{"compound": "amorphous indium gallium oxide with an atomic In:Ga ratio of 1:5", "system": "Ga atom (bonded to 4 O; 3.15 Å from the defect) at an O vacancy with two H 3.9 and 4.1 Å away (charge 0; as two H on metals; the missing O was bonded to 3 Ga; the metals nearest to the vacant site are Ga at 2.1 Å, Ga at 2.1 Å, Ga at 2.8 Å, Ga at 2.9 Å and Ga at 2.9 Å)", "method": "LAK on r2SCAN geometries", "remark": "such values missed their lab check; a learned potential made the glass; includes a lasting rearrangement of the glass", "⁷¹Ga quadrupolar coupling constant C_Q [MHz]": -16.8}
{"compound": "amorphous In-Ga oxide (In:Ga = 2:1)", "system": "Ga atom (bonded to 4 O; to 5 O without the defect; 2.42 Å from the defect) at an O vacancy (charge +2; the missing O was bonded to 3 In and 1 Ga; nearest metals In at 2.3 Å, Ga at 2.4 Å, In at 2.5 Å, In at 3.2 Å and Ga at 3.5 Å)", "method": "HSE06 on r2SCAN geometries", "remark": "such values missed their lab check; a learned potential made the glass", "⁷¹Ga quadrupolar coupling constant C_Q [MHz]": 20.8}
{"compound": "amorphous gallium zinc oxide with an atomic Ga:Zn ratio of 5:1", "system": "Ga atom (bonded to 4 O; 2.55 Å from the defect) at interstitial H (charge -1; as a hydroxyl; nearest metals Zn at 2.5 Å, Ga at 2.5 Å, Ga at 2.6 Å, Ga at 2.6 Å and Ga at 2.8 Å)", "method": "HSE06 on r2SCAN geometries", "remark": "such values missed their lab check; a learned potential made the glass; metals trap two of the electrons; the sign means little, as η is near 1", "⁷¹Ga quadrupolar coupling constant C_Q [MHz]": -8.5}
{"compound": "amorphous indium gallium oxide with an atomic In:Ga ratio of 1:2", "system": "Ga atom (bonded to 5 O at 1.88 to 1.99 Å), pristine, quenched model 5", "method": "r2SCAN with semicore states", "remark": "such values missed their lab check; a learned potential made the glass", "⁷¹Ga quadrupolar coupling constant C_Q [MHz]": 10.2}
{"compound": "amorphous gallium zinc oxide with an atomic Ga:Zn ratio of 2:1", "system": "Ga atom (bonded to 4 O; 3.47 Å from the defect) at interstitial H (charge -1; as a hydroxyl; nearest metals Ga at 2.5 Å, Ga at 2.5 Å, Ga at 2.6 Å, Ga at 3.0 Å and Ga at 3.1 Å)", "method": "r²SCAN", "remark": "such values missed their lab check; a learned potential made the glass; metals trap two of the electrons; includes a lasting rearrangement of the glass; the sign means little, as η is near 1", "⁷¹Ga quadrupolar coupling constant C_Q [MHz]": 14.2, "quadrupolar asymmetry": 0.99}
{"compound": "amorphous In-Ga oxide (In:Ga = 3:1)", "system": "Ga atom (neighbours O at 1.83, 1.91, 1.93, 1.96 and 2.16 Å; nearest metal In at 3.13 Å; 2.69 Å from the defect) at interstitial H (charge +1; as a hydroxyl; nearest metals In at 2.6 Å, Ga at 2.6 Å, Ga at 2.7 Å, In at 2.9 Å and In at 2.9 Å)", "method": "HSE06 on r2SCAN geometries", "remark": "such values missed their lab check; a learned potential made the glass", "⁷¹Ga quadrupolar coupling constant C_Q [MHz]": 16.6, "quadrupolar asymmetry": 0.30}
{"compound": "amorphous multicomponent oxide with In, Ga and Zn cations in a mole ratio of 2:3:1", "system": "Ga atom (bonded to 4 O; 3.90 Å from the defect) at interstitial H (charge -1; as a hydroxyl; nearest metals Zn at 2.3 Å, Ga at 2.5 Å, In at 2.7 Å, In at 3.0 Å and Ga at 3.1 Å)", "method": "r²SCAN", "remark": "such values missed their lab check; a learned potential made the glass; it may ionize in a larger cell; metals trap two of the electrons, and in HSE06 such forms are almost never as stable as charge +1; includes a lasting rearrangement of the glass", "⁷¹Ga quadrupolar coupling constant C_Q [MHz]": -13.0, "quadrupolar asymmetry": 0.37}
{"compound": "amorphous indium gallium oxide with an atomic In:Ga ratio of 1:1", "system": "Ga atom (bonded to 4 O at 1.80 to 1.90 Å), pristine, quenched model 6", "method": "LAK on r2SCAN geometries", "remark": "such values missed their lab check; a learned potential made the glass", "⁷¹Ga quadrupolar coupling constant C_Q [MHz]": -23.6}
{"compound": "Ga2O3 in the amorphous state", "system": "Ga atom (bonded to 4 O; to 5 O without the defect; 2.46 Å from the defect) at an O vacancy (charge +2; the missing O was bonded to 3 Ga; nearest metals Ga at 1.8 Å, Ga at 2.5 Å, Ga at 2.5 Å, Ga at 2.5 Å and Ga at 3.1 Å)", "method": "LAK on r2SCAN geometries", "remark": "such values missed their lab check; a learned potential made the glass; includes a lasting rearrangement of the glass", "⁷¹Ga quadrupolar coupling constant C_Q [MHz]": 19.5}
{"compound": "amorphous In-Ga-Zn oxide (In:Ga:Zn = 3:2:1)", "system": "Ga atom (bonded to 6 O; 3.42 Å from the defect) at interstitial H (charge -1; as a hydroxyl; nearest metals In at 2.6 Å, In at 2.6 Å, Ga at 2.7 Å, In at 2.7 Å and Ga at 3.0 Å)", "method": "LAK on r2SCAN geometries", "remark": "such values missed their lab check; a learned potential made the glass; it may ionize in a larger cell; metals trap two of the electrons, and in HSE06 such forms are almost never as stable as charge +1", "⁷¹Ga quadrupolar coupling constant C_Q [MHz]": -15.6}
{"compound": "amorphous multicomponent oxide with In, Ga and Zn cations in a mole ratio of 1:4:1", "system": "Ga atom (bonded to 4 O; 3.61 Å from the defect) at an O vacancy (charge +2; the missing O was bonded to 2 Ga and 1 Zn; nearest metals Ga at 2.3 Å, Zn at 2.4 Å, Ga at 2.6 Å, Ga at 3.5 Å and Ga at 3.6 Å)", "method": "HSE06 on r2SCAN geometries", "remark": "such values missed their lab check; a learned potential made the glass", "⁷¹Ga quadrupolar coupling constant C_Q [MHz]": -16.1}
{"compound": "amorphous multicomponent oxide with In, Ga and Zn cations in a mole ratio of 5:1:6", "system": "Ga atom (bonded to 4 O; 3.88 Å from the defect) at an O vacancy with one H 2.7 Å away (charge -1; as H on metal; the missing O was bonded to 2 In and 2 Zn; the metals nearest to the vacant site are In at 1.7 Å, Zn at 1.9 Å, In at 2.0 Å, Zn at 2.7 Å and Ga at 3.6 Å)", "method": "r²SCAN", "remark": "such values missed their lab check; a learned potential made the glass; it may ionize in a larger cell; metals trap two of the electrons, and in HSE06 such forms are almost never as stable as charge +1", "⁷¹Ga quadrupolar coupling constant C_Q [MHz]": 7.4, "quadrupolar asymmetry": 0.63}
{"compound": "amorphous multicomponent oxide with In, Ga and Zn cations in a mole ratio of 1:2:1", "system": "Ga atom (bonded to 4 O; 3.18 Å from the defect) at an O vacancy with two H 2.2 and 4.7 Å away (charge +2; as one H on metal and a hydroxyl; the missing O was bonded to 2 In, 1 Ga and 1 Zn; the metals nearest to the vacant site are Zn at 2.0 Å, Ga at 2.1 Å, In at 2.5 Å, In at 2.9 Å and Ga at 3.2 Å)", "method": "r²SCAN", "remark": "such values missed their lab check; a learned potential made the glass", "⁷¹Ga quadrupolar coupling constant C_Q [MHz]": 14.5, "quadrupolar asymmetry": 0.54}